DFT results

compound, case, theory, remark, "energy of the transition state less that on the clean surface, both relative to the gas [eV]"
reaction Ru(chd)(CO)3* → Ru(cyclo[CH2CHCHCHCHCH])(CO)3* + H* on Al-terminated RuAl(100) precovered with 22.3 Ru per nm², "1.61 nm² cell, chd: 1,3-cyclohexadiene", optB88-vdW//rev-vdW-DF2, "the same calculation in rev-vdW-DF2 missed its lab check on clean surfaces' barriers; the program warned about an electronic state; the layer rearranges into a higher form than its reference, and a lower one may exist; the search may have missed a lower arrangement of the layer; it binds differently on the clean surface; further bonds break past the saddle", -4.08
CH₃CH(CH₃)OH* → CH₃C(CH₃)OH* + H* on acac-precovered Ru(0001) (2.5 acac/nm²), "1.59 nm² cell, acac: acetylacetonate", optB88-vdW//rev-vdW-DF2, "the same calculation in rev-vdW-DF2 missed its lab check on clean surfaces' barriers; the barrier may be too high, as the path starts above the reactants' lowest state; the clean surface's cell may differ in width", 0.38
N₂H₄* decomposition to 2 NH₂* on the (111) surface of rhodium already carrying 1.9 cyclopentadienyl (Cp) groups per square nanometer, A = 1.57 nm², RPBE//rev-vdW-DF2, the clean surface's cell may differ in width, 0.51
the reaction MoHCp(CO)3* → MoHCp(CO)2* + CO* on Mo(110) precovered with 1.7 (Cp) per nm², 1.75 nm² cell, rev-vdW-DF2, this method missed its lab check on clean surfaces' barriers; an earlier saddle may be higher; the clean surface's value is doubtful, -0.07